Computed values

Formula & Functional & Mo-P distance to the leaving ligand in the reactant [Å] & Total Wiberg-Mayer bond order to the leaving ligand & Relaxed force constant of the bond that breaks [N/m] & Bader charge on the leaving ligand in the reactant [e] & Electronic dissociation energy to unrelaxed fragments [kJ/mol] \\
\hline
gas-phase reaction Mo(PF3)6 → Mo(PF3)5 + PF3 & PBE0-D3(BJ) & 2.347 & 0.72 & 180 & -0.10 & 213 \\
gas-phase reaction MoCl4(PMe3)2 → MoCl4(PMe3) + PMe3 & PBE0-D3(BJ) & 2.543 & 0.48 & 119 & 0.27 & 200 \\